Simulation summary

With PBE+D3, we obtain for LiAgCO3 (space group P21/c) (P21 order with 83% unlike pairs) (remark: doubtful: it includes the strain energy of another functional's geometry) a ΔE relative to the P21 ordered structure (67% unlike pairs) of -3.543 meV atom⁻¹.